We ran DFT-r2SCAN on a (100) surface slab of GeSbV (about 7 Å thick, orientation given in the ordered crystal's axes, with titanium in place of the outermost vanadium) and found that its mean density of states in a window of roughly ±0.2 eV centred on EF is 0.645 states/eV per atom.
We ran DFT (LDA) on the (100) surface plane of CoGe2Nb (No. 129) (12.9 Å thick film) (remark: doubtful: it includes the strain energy of another functional's geometry) and found that its surface energy σ is 2.20 J/m2.
We ran DFT-r2SCAN on SnPb4Si (Cm) and found that its atomic volume is 36.5 Å^3/atom.
When O4SiZn2 phase II is calculated with DFT-HSE06, the calculated largest eigenvalue gap in the neighborhood of the Fermi level is 4.696 eV and the calculated gap between the highest occupied and lowest unoccupied levels is 4.696 eV. In experiments on O4SiZn2 (willemite, R-3), the band gap is 5.4 eV.
We ran DFT-HSE06 on a Pt_Ni center (12-fold site) in CeNi9Si2 (No. 141) (substituted fraction x = 1/18) and found that its energy of substitution is -0.79 eV.
When the (001) surface plane of B3NTi3 (No. 63) (4.5 Å thick film) is calculated with DFT-HSE06, the calculated E_gap is 0.00 eV.
When a neutral Va_C center (site 2 of 2) in ordered Ta0.5Nb0.5C (No. 160) (28-atom cell, chemical potentials of the pure elements) is calculated with DFT-r2SCAN, the ΔEf is 2.35 eV.
When BTi2 (No. 12) is calculated with SevenNet-l3i5 (machine-learned potential), the modulus of rigidity (Hill average) is 66.69 GPa, the modulus of elasticity (Hill average) is 174.0 GPa, the Hill-averaged Poisson ratio is 0.305, the polycrystalline P-wave velocity is 7.244 km s⁻¹, the transverse elastic wave velocity in the polycrystal is 3.839 km s⁻¹ and the elastic Debye temperature θD is 542.8 K.